{"compound": "wurtzite AlN", "space_group": "P63mc", "system": "Ge on Al's site next to Sc on Al's site, charge 0, spin 1/2, about C1 symmetry, nucleus: Sc with 4 N at 2.05 to 2.10 Å, part of the defect, 2.86 Å from the atom with the most spin", "method": "HSE06", "remark": "transition-metal guests' couplings missed their lab check; this charge is never the stable one", "scandium-45 isotropic hyperfine constant [MHz]": 25.0, "(A_∥ − a_iso)/2 for the ⁴⁵Sc nucleus [MHz]": 22.0}
{"compound": "HfO2", "space_group": "Pca21", "system": "Sc atom occupying a Hf lattice site neighboring a C atom occupying an O lattice site, charge 0, spin 1/2, on the O site with 3 Hf at a mean 2.10 Å, about C1 symmetry, nucleus: Sc with 6 O at 2.05 to 2.31 Å and 1 C at 2.21 Å, part of the defect, 2.21 Å from the atom with the most spin", "method": "r2SCAN on HSE06 geometries", "remark": "transition-metal guests' couplings missed their lab check; this charge is never the stable one; the electron may be partly the host's own", "scandium-45 isotropic hyperfine constant [MHz]": -0.54, "(A_∥ − a_iso)/2 for the ⁴⁵Sc nucleus [MHz]": 3.83}